Sc3InAlN5 (R3m) | LDA | lattice parameter a 3.125 angstrom | lattice parameter c 37.79 angstrom